Calculated properties

Crystal & System & Method & Remark & Log10 of the reaction probability per collision (250 °C) \\
\hline
bare TiN(100) & reaction [C6H6N]* + Mo(PhEt)2 → [C6H6N]Mo(PhEt)* + PhEt (Mo(PhEt)2 = bis(ethylbenzene)molybdenum) at a full inhibitor layer of aniline (bound by aniline → C6H6N* + ½ H2; 4.5 per nm²), less one molecule per cell,, 1.78 nm² cell, gas at 10 Pa & transition-state theory on rev-vdW-DF2//r2SCAN+rVV10 & not checked against measurements; a structure isn't fully relaxed; no saddle was found; the products lie above the transition state; with estimated vibrations & -15.0 \\